Calculated properties

| Crystal | Space group | System | Functional | Remark | Result |
|---|---|---|---|---|---|
| FeSi-type PdAl | - | substitutional Hf on the Pd site (Hf_Pd), 1 out of 16 | TM | doubtful: it includes the strain energy of another functional's geometry | substitutional energy 2.32 eV |
| InSbSe3 | Cmc21 | sheet, 2 layers | TM | - | CBM effective mass 0.31 m_0 |